formula	theory	remark	result
amorphous Si72H23N5 at 2.195 g/cm³	r2SCAN with HSE06's shift	a learned potential made the glass; this method failed a lab check: refractive index	real part of the refractive index at 633 nm 3.644
amorphous (Y2O3)0.324(HfO2)0.529(Al2O3)0.147	r2SCAN	a learned potential made the glass	static dielectric constant ε_0 17.3
amorphous Ti76Zr24 oxide	r2SCAN with HSE06's shift	a learned potential made the glass	calculated Tauc optical gap 4.06 eV; real part of the refractive index at 633 nm 2.376
amorphous (In2O3)0.389(SnO2)0.611	r2SCAN with HSE06's shift	a learned potential made the glass	real part of the refractive index at 633 nm 2.106
amorphous (In2O3)0.571(Al2O3)0.214(ZnO)0.214	r2SCAN	a learned potential made the glass	static dielectric constant ε_0 15.2
amorphous Ge36Se50S14	r2SCAN with HSE06's shift	a learned potential made the glass; this method failed a lab check: Tauc gap, between like materials	calculated Tauc optical gap 1.68 eV
amorphous (In2O3)0.655(Ga2O3)0.164(ZnO)0.182	r2SCAN	a learned potential made the glass	static dielectric constant ε_0 15.5
amorphous Sn6Te74Se20	r2SCAN+rVV10	a learned potential made the glass	mass density 5.572 g cm⁻³; Young's modulus 17.8 GPa; average CN 2.32; mean bond length ⟨d⟩ 2.764 Å; E_form 0.0569 eV per atom